DFT results

According to r2SCAN meta-GGA, a freestanding 0.43 nm (110) film of cubic Al3Sc (space group Pm-3m, cubic) (3-layer slab, Al-terminated on both sides) (remark: not checked against measurements; magnetic here, unlike the bulk, perhaps spuriously) has a formation energy per atom relative to the bulk compound at 0 K (chemical potential of excess atoms taken from aluminum metal) of 0.667 eV atom⁻¹ and a 0 K surface excess energy per nominal area with a metallic Al reservoir for off-stoichiometric atoms of 1.36 J/m².
According to RPBE on rescaled r2SCAN geometries, a suspended 0.44 nm diameter [110]-oriented nanowire of cubic RhSi (space group P213, cubic) (wire stoichiometry Rh4Si4, 8 atoms in the 1D unit cell) (remark: not checked against measurements; partly reconstructed from the ideal cut) has a per-atom excess energy E_exc vs. bulk (0 K) of 1.184 eV atom⁻¹ and an effective surface energy γ_eff at 0 K (excess energy per nominal area) of 1.60 J/m².
At the RPBE on rescaled r2SCAN geometries level, a suspended 0.57 nm diameter [100]-oriented nanowire of tetragonal WSi2 (space group I4/mmm, tetragonal) (wire stoichiometry W2Si4, 6 atoms in the 1D unit cell) (remark: not checked against measurements; partly reconstructed from the ideal cut) shows a per-atom excess energy E_exc vs. bulk (0 K) of 1.355 eV atom⁻¹ and an effective surface energy γ_eff at 0 K (excess energy per nominal area) of 2.24 J/m².
At the r2SCAN meta-GGA level, a freestanding 2.99 nm (100) film of cubic Nb (space group Im-3m, cubic) (18-atomic-layer-thick film) (remark: not checked against measurements) shows a per-atom excess energy E_exc vs. bulk (0 K) of 0.184 eV atom⁻¹ and an effective surface energy γ_eff at 0 K (excess energy per nominal area) of 2.40 J/m².
According to RPBE on rescaled r2SCAN geometries, a freestanding 5.07 nm (111) film of cubic Al (space group Fm-3m, cubic) (22-atomic-layer-thick film) (remark: not checked against measurements) has a per-atom excess energy E_exc vs. bulk (0 K) of 0.030 eV atom⁻¹ and an effective surface energy γ_eff at 0 K (excess energy per nominal area) of 0.74 J/m².
At the RPBE on rescaled r2SCAN geometries level, a suspended 0.76 nm diameter [110]-oriented nanowire of cubic Cu (space group Fm-3m, cubic) (10 atoms per unit cell) (remark: not checked against measurements) shows a per-atom excess energy E_exc vs. bulk (0 K) of 0.518 eV atom⁻¹ and an effective surface energy γ_eff at 0 K (excess energy per nominal area) of 1.30 J/m².
At the r2SCAN meta-GGA level, a freestanding 1.07 nm (001) film of orthorhombic TiSi2 (space group Fddd, orthorhombic) (thickness of 5 atomic layers, lattice parameters ordered a < b < c) (remark: not checked against measurements; magnetic here, unlike the bulk, perhaps spuriously) shows a per-atom excess energy E_exc vs. bulk (0 K) of 0.329 eV atom⁻¹ and an effective surface energy γ_eff at 0 K (excess energy per nominal area) of 2.01 J/m².
At the r2SCAN on rescaled PBEsol geometries level, a freestanding 3.02 nm (111) film of cubic CoAl (space group Pm-3m, cubic) (37-layer slab, Al-terminated on both sides) (remark: not checked against measurements) shows a formation energy per atom relative to the bulk compound at 0 K (chemical potential of excess atoms taken from aluminum metal) of 0.095 eV atom⁻¹ and a 0 K surface excess energy per nominal area with a metallic Al reservoir for off-stoichiometric atoms of 2.04 J/m².
According to r2SCAN meta-GGA, a suspended 0.43 nm diameter [110]-oriented nanowire of cubic ZrN (space group Fm-3m, cubic) (wire stoichiometry Zr2N2, 4 atoms in the 1D unit cell) (remark: not checked against measurements; magnetic here, unlike the bulk, perhaps spuriously) has a per-atom excess energy E_exc vs. bulk (0 K) of 1.665 eV atom⁻¹ and an effective surface energy γ_eff at 0 K (excess energy per nominal area) of 2.41 J/m².
At the r2SCAN meta-GGA level, a suspended 0.55 nm diameter [110]-oriented nanowire of tetragonal Mo2N (space group I41/amd, tetragonal) (wire stoichiometry Mo8N4, 12 atoms in the 1D unit cell) (remark: not checked against measurements; partly reconstructed from the ideal cut; magnetic here, unlike the bulk, perhaps spuriously) shows a per-atom excess energy E_exc vs. bulk (0 K) of 1.433 eV atom⁻¹ and an effective surface energy γ_eff at 0 K (excess energy per nominal area) of 2.65 J/m².
At the r2SCAN meta-GGA level, a free-standing 1.19 nm thick (111) film of W (space group Im-3m) (13 atomic layers) (remark: not checked against measurements) shows a per-atom excess energy E_exc vs. bulk (0 K) of 0.644 eV atom⁻¹ and an effective surface energy γ_eff at 0 K (excess energy per nominal area) of 3.85 J/m².
At the RPBE on rescaled r2SCAN geometries level, a free-standing 0.47 nm diameter [001] nanowire of NiSi (space group Pnma) (8 atoms per repeat, as Ni4Si4) (remark: not checked against measurements) shows a per-atom excess energy E_exc vs. bulk (0 K) of 1.124 eV atom⁻¹ and an effective surface energy γ_eff at 0 K (excess energy per nominal area) of 1.71 J/m².
According to PBEsol on rescaled r2SCAN geometries, a freestanding 0.35 nm (001) film of orthorhombic Ni2Si (space group Pnma, orthorhombic) (6 atomic planes, both surfaces ending in Ni 0.64 Å above the adjacent Si plane as cut) (remark: not checked against measurements) has a per-atom excess energy E_exc vs. bulk (0 K) of 0.892 eV atom⁻¹ and an effective surface energy γ_eff at 0 K (excess energy per nominal area) of 2.36 J/m².
At the PBEsol on rescaled r2SCAN geometries level, a free-standing 0.59 nm diameter [111] nanowire of PtAl (space group P213) (16 atoms per repeat, as Al8Pt8) (remark: not checked against measurements; partly reconstructed from the ideal cut) shows a per-atom excess energy E_exc vs. bulk (0 K) of 1.241 eV atom⁻¹ and an effective surface energy γ_eff at 0 K (excess energy per nominal area) of 2.03 J/m².
According to r2SCAN meta-GGA, a suspended 0.49 nm diameter [100]-oriented nanowire of tetragonal TaP (space group I41md, tetragonal) (wire stoichiometry Ta2P2, 4 atoms in the 1D unit cell) (remark: not checked against measurements) has a per-atom excess energy E_exc vs. bulk (0 K) of 1.881 eV atom⁻¹ and an effective surface energy γ_eff at 0 K (excess energy per nominal area) of 2.35 J/m².
At the PBEsol on rescaled r2SCAN geometries level, a freestanding 0.74 nm (111) film of cubic NiAl (space group Pm-3m, cubic) (9-layer slab, Al-terminated on both sides) (remark: not checked against measurements) shows a formation energy per atom relative to the bulk compound at 0 K (chemical potential of excess atoms taken from aluminum metal) of 0.333 eV atom⁻¹ and a 0 K surface excess energy per nominal area with a metallic Al reservoir for off-stoichiometric atoms of 1.69 J/m².
According to r2SCAN meta-GGA, a freestanding 3.05 nm (10-10) film of hexagonal Ru (space group P63/mmc, hexagonal) (26-atomic-layer slab, Ru-terminated on both sides with an unrelaxed first interlayer spacing of 0.78 Å) (remark: not checked against measurements; magnetic here, unlike the bulk, perhaps spuriously) has a per-atom excess energy E_exc vs. bulk (0 K) of 0.176 eV atom⁻¹ and an effective surface energy γ_eff at 0 K (excess energy per nominal area) of 3.18 J/m².
According to RPBE on rescaled r2SCAN geometries, a freestanding 1.51 nm (0001) film of hexagonal Os (space group P63/mmc, hexagonal) (7-atomic-layer-thick film) (remark: not checked against measurements) has a per-atom excess energy E_exc vs. bulk (0 K) of 0.326 eV atom⁻¹ and an effective surface energy γ_eff at 0 K (excess energy per nominal area) of 2.77 J/m².
According to PBEsol on rescaled r2SCAN geometries, a free-standing 0.65 nm thick (100) film of TiSi (space group Pnma) (8 atomic layers, both faces Ti-terminated and cut 0.86 Å above the next Si layer) (remark: not checked against measurements) has a per-atom excess energy E_exc vs. bulk (0 K) of 0.721 eV atom⁻¹ and an effective surface energy γ_eff at 0 K (excess energy per nominal area) of 2.57 J/m².
At the r2SCAN meta-GGA level, a suspended 0.59 nm diameter [0001]-oriented nanowire of hexagonal MoP (space group P-6m2, hexagonal) (wire stoichiometry Mo3P3, 6 atoms in the 1D unit cell) (remark: not checked against measurements) shows a per-atom excess energy E_exc vs. bulk (0 K) of 1.140 eV atom⁻¹ and an effective surface energy γ_eff at 0 K (excess energy per nominal area) of 1.86 J/m².
At the RPBE on rescaled r2SCAN geometries level, a suspended 0.42 nm diameter [001]-oriented nanowire of orthorhombic IrSi (space group Pnma, orthorhombic) (wire stoichiometry Ir3Si3, 6 atoms in the 1D unit cell) (remark: not checked against measurements; partly reconstructed from the ideal cut) shows a per-atom excess energy E_exc vs. bulk (0 K) of 1.596 eV atom⁻¹ and an effective surface energy γ_eff at 0 K (excess energy per nominal area) of 1.84 J/m².
At the RPBE on rescaled r2SCAN geometries level, a free-standing 0.87 nm diameter [0001] nanowire of WC (space group P-6m2) (16 atoms per repeat, as W8C8) (remark: not checked against measurements) shows a per-atom excess energy E_exc vs. bulk (0 K) of 0.978 eV atom⁻¹ and an effective surface energy γ_eff at 0 K (excess energy per nominal area) of 3.20 J/m².
At the RPBE on rescaled r2SCAN geometries level, a free-standing 0.86 nm diameter [100] nanowire of NiSi2 (space group Fm-3m) (24 atoms per repeat, as Ni8Si16) (remark: not checked against measurements; run without spin, though it may be magnetic) shows a per-atom excess energy E_exc vs. bulk (0 K) of 0.503 eV atom⁻¹ and an effective surface energy γ_eff at 0 K (excess energy per nominal area) of 1.29 J/m².
According to PBEsol on rescaled r2SCAN geometries, a freestanding 0.4 nm (110) film of cubic Rh (space group Fm-3m, cubic) (3-atomic-layer-thick film) (remark: not checked against measurements) has a per-atom excess energy E_exc vs. bulk (0 K) of 1.182 eV atom⁻¹ and an effective surface energy γ_eff at 0 K (excess energy per nominal area) of 2.81 J/m².
According to RPBE on rescaled r2SCAN geometries, a suspended 1.04 nm diameter [110]-oriented nanowire of cubic Au (space group Fm-3m, cubic) (14 atoms per unit cell) (remark: not checked against measurements) has a per-atom excess energy E_exc vs. bulk (0 K) of 0.287 eV atom⁻¹ and an effective surface energy γ_eff at 0 K (excess energy per nominal area) of 0.65 J/m².
According to PBEsol on rescaled r2SCAN geometries, a suspended 1.55 nm diameter [111]-oriented nanowire of cubic RhAl (space group Pm-3m, cubic) (wire stoichiometry Al37Rh37, 74 atoms in the 1D unit cell) (remark: not checked against measurements) has a per-atom excess energy E_exc vs. bulk (0 K) of 0.495 eV atom⁻¹ and an effective surface energy γ_eff at 0 K (excess energy per nominal area) of 2.34 J/m².
According to DFT (PBEsol), a free-standing 0.56 nm diameter [111] nanowire of Co (space group Fm-3m) (14 atoms per repeat) (remark: not checked against measurements) has a per-atom excess energy E_exc vs. bulk (0 K) of 1.467 eV atom⁻¹ and an effective surface energy γ_eff at 0 K (excess energy per nominal area) of 3.14 J/m².
According to r2SCAN meta-GGA, a freestanding 0.93 nm (100) film of cubic Mo3Al (space group Pm-3n, cubic) (7-layer slab, Al/Mo-terminated on both sides) (remark: not checked against measurements) has a formation energy per atom relative to the bulk compound at 0 K (chemical potential of excess atoms taken from aluminum metal) of 0.555 eV atom⁻¹ and a 0 K surface excess energy per nominal area with a metallic Al reservoir for off-stoichiometric atoms of 2.72 J/m².
At the RPBE on rescaled r2SCAN geometries level, a suspended 1.69 nm diameter [110]-oriented nanowire of cubic Ir (space group Fm-3m, cubic) (43 atoms per unit cell) (remark: not checked against measurements) shows a per-atom excess energy E_exc vs. bulk (0 K) of 0.522 eV atom⁻¹ and an effective surface energy γ_eff at 0 K (excess energy per nominal area) of 2.43 J/m².
At the PBEsol on rescaled r2SCAN geometries level, a freestanding 1.48 nm (110) film of cubic RuAl (space group Pm-3m, cubic) (7-atomic-layer-thick film) (remark: not checked against measurements) shows a per-atom excess energy E_exc vs. bulk (0 K) of 0.283 eV atom⁻¹ and an effective surface energy γ_eff at 0 K (excess energy per nominal area) of 2.53 J/m².
According to r2SCAN meta-GGA, a freestanding 0.82 nm (111) film of cubic CoSi2 (space group Fm-3m, cubic) (8 atomic layers, symmetric Si termination, as-cut d12 = 1.53 Å to the subsurface Si layer) (remark: not checked against measurements) has an energy ΔE above the bulk crystal at T = 0 K with diamond-phase Si as the reservoir for atoms in excess of stoichiometry of 0.386 eV atom⁻¹ and a surface energy per nominal area at 0 K (excess atoms referenced to diamond-cubic Si) of 2.03 J/m².
At the r2SCAN meta-GGA level, a freestanding 0.94 nm (110) film of cubic Ta (space group Im-3m, cubic) (4-atomic-layer-thick film) (remark: not checked against measurements) shows a per-atom excess energy E_exc vs. bulk (0 K) of 0.611 eV atom⁻¹ and an effective surface energy γ_eff at 0 K (excess energy per nominal area) of 2.53 J/m².